PBEsol gives interstitial O at the Σ5 (310)[001] symmetric tilt grain boundary in θ-CuAl2 (number of solute atoms per unit GB area = 1.1 nm⁻²) (remark: not checked against measurements; may include another fault beside the boundary) a segregation energy at the most favorable site relative to the corresponding bulk CuAl2 site, negative if segregating of -0.17 eV.